With HSE06-D3(BJ)//r2SCAN+rVV10, we obtain for the etch step (*O)3SiF + HCl(g) + H2O(g) → (*O)2SiClF + *OH + H2O(g) (HCl breaking the Si-O back bond, with H2O as the proton's relay) on α-cristobalite SiO2(101) with 4.9 single silanols per nm² (1.63 nm² cell) (remark: not checked against measurements; a better way to the gas may need less) a desorption energy of the gaseous product of 0.55 eV.
With DFT-HSE06, we obtain for a Ga dangling bond (backed by three As) with added H near the interface of HfO2 on GaAs(110) (0.9 Å into the GaAs from interface 2, the lower (110) face of GaAs against HfO2) (remark: one site in one model; shallow levels aren't counted; a lower structure may be missing) a stable charge across the gap of GaAs of 0.00 e.
Calculations on the aqueous cleavage of the Ge-H bond of GeH(GeH3)2-H (a cluster model of germanium) by HF with acetic acid (adduct-free direct pathway, 1 M etchant as a preformed complex, 3 added explicit waters) with ωB97M-V/SMD//B3LYP-D4 (remark: this method missed its lab check; ωB97M-V's barriers for Ge and SiGe are far above those from measured etch rates) yield a Gibbs energy barrier at 25 °C (largest rise from the reactants or any minimum reached first) of 134.9 kJ/mol and a log10 of the Eyring rate per bond in s⁻¹ (25 °C, 1 mol/L of preassociated etchant) of -10.8.
With DFT-HSE06, we obtain for oxygen-site sulfur in monoclinic HfO2 [P21/c] (charge -1, spin 1/2, on the O site with 3 Hf at a mean 2.08 Å, about C1 symmetry, nucleus: Hf with 7 O at 2.05 to 2.24 Å, 3.31 Å from the atom with the most spin) a net spin on the atom (in its Voronoi cell) of 0.035 electrons, a net s spin on the atom (in its PAW sphere) of 0.001 electrons and a net d spin on the atom (in its PAW sphere) of 0.034 electrons.
Calculations on the O-site N dopant in low-density a-InGaZnO4 (5.53 g/cc) (O site with Zn–O = 1.98 Å and In–O = 2.15, 2.40, 2.40 Å before defect formation, EF = E_CBM, chemical potentials from ½N2 and ½O2) with HISS (remark: a learned potential made the glass; not checked against measurements, and a related check on crystals missed; one site in one model) yield a formation energy (charge +1) of 4.94 eV and a formation energy (charge -1) of 3.91 eV.
Calculations on C14 HfAl2 [P63/mmc] with rev-vdW-DF2 yield a highest phonon frequency, without LO-TO splitting of 487 cm-1, a zero-point energy of 0.041 eV/atom and a vibrational entropy at 298 K per mole of formula units of 83.7 J/(mol K).
Calculations on L10 PtZn [P4/mmm] ((100) single crystal, in-plane transport perpendicular to [010], fully diffuse surface scattering (p = 0)) with r2SCAN + a Boltzmann size-effect model (remark: not checked against measurements; its bulk resistivity comes from a calculation that missed its lab check) yield a thin-film resistivity at 295 K (5 nm thick) of 10.8 μΩ cm, a thin-film resistivity at 295 K (10 nm thick) of 6.87 μΩ cm and a thin-film resistivity at 295 K (20 nm thick) of 4.69 μΩ cm.
With r2SCAN+rVV10, we obtain for the removal of one surface atom as H2O(g) on pristine MgO(100) after adsorption of 11.4 HCl/nm² (cell area 1.41 nm²) (remark: not checked against measurements; a rebuilt layer, which a real surface needn't reach; an upper bound) a removal energy (at the easiest site found, with any ligands taken from the surface) of 1.29 eV.
Calculations on the gas-phase dissociative electron attachment e⁻ + Ru(PF3)4 → Ru(PF3)3⁻ + PF3 with B2GP-PLYP-D3(BJ)//ωB97X-D3(BJ) (remark: not checked against measurements) yield a thermochemical threshold energy at 0 K of -0.63 eV.
With ωB97M-V//ωB97X-D3(BJ), we obtain for gaseous Mg(OtBu) (name: (tert-butoxo)magnesium) (remark: not checked against measurements) an adiabatic electron affinity of 1.32 eV.
With r2SCAN+rVV10, we obtain for a shorted capacitor of polar (Pca21) Hf0.5Zr0.5O2 (001) between Mo(111) electrodes (8 cation planes thick, ordered alloy, bcc Mo strained to fit the film, abrupt single-domain model, polarization counted from cubic fluorite, planes counted from the interface that the polarization points away from) (remark: not checked against measurements; the electrode is strained by up to 6.3%; an electrode reconstructed) a mean cation Bader charge in cation plane 1 of 2.55 e, a mean cation Bader charge in cation plane 2 of 2.67 e, a mean cation Bader charge in cation plane 3 of 2.67 e, a mean cation Bader charge in cation plane 4 of 2.67 e, a mean cation Bader charge in cation plane 5 of 2.67 e and a mean cation Bader charge in cation plane 6 of 2.67 e.
Calculations on the first transition state in the aqueous cleavage of the Si-O bond of Si(OH)-O at a corner of the cage Si4O6, whose other corners bear H (a cluster model of SiO2) by HF2⁻ (3 further explicit waters, etchant at 1 mol/L, associative path; at this point: Si-F forms) with B3LYP-D4/C-PCM yield a Si-O distance (bond to the leaving group) of 1.670 Å, a magnitude of the imaginary frequency of 125 cm-1, a Si-F distance (forming bond) of 2.263 Å and an angle between the forming bond and the bond to the leaving group of 80 degrees.
Calculations on V on Si's site in β-Si3N4 [P63/m] (charge -1, 2 unpaired electrons, no free-carrier scattering, 1e20 defects/cm³, averaged over directions) with r2SCAN + T-matrix and Boltzmann transport (remark: this method missed its lab check on dopants that give free carriers; the defect's scattering is probably a little low; leaves out scattering by the defect's spin or reorientation; this method makes the pure crystal's conductivity far too high) yield a lattice thermal conductivity at 300 K (with only the defect's force-constant change) of 99.4 W/(m K).
Calculations on the O-loss channel forming ZrCl⁻ in DEA to gaseous ZrOCl with CCSD(T)//ωB97X-D3(BJ) (remark: not checked against measurements; some of this molecule's thresholds have a large triples correction) yield a thermochemical threshold energy at 0 K of 6.79 eV.
With ωB97M-V/SMD//B3LYP-D4, we obtain for the second transition state in the aqueous oxidation of the Ge-Si bond of GeH2(SiH3)-SiH3 (a cluster model of SiGe) by HO2⁻ (2 further explicit waters, etchant at 1 mol/L, multistep oxidation; at this point: Ge-O forms, Ge-Si breaks and O-O breaks) a Ge-Si Wiberg bond order (bond to the leaving group) of 0.58, an intrinsic atomic orbital charge on the central Ge of -0.09 e, an intrinsic atomic orbital charge on the leaving Si of 0.76 e and a Ge-O Wiberg bond order (forming bond) of 0.13.
Calculations on an interstitial nitrogen impurity just beneath the (111) face of rhodium (weakest-bound N at 10.6 atoms/nm² (6/cell), most stable site at 2.15–4.3 Å depth, others still adsorbed) with RPBE on rescaled rev-vdW-DF2 geometries (remark: the same calculation in rev-vdW-DF2 missed its lab check on pure metals; reference state: metastable, as a structure with two adatoms bonded lies lower) yield an energy relative to N on the surface of 0.32 eV.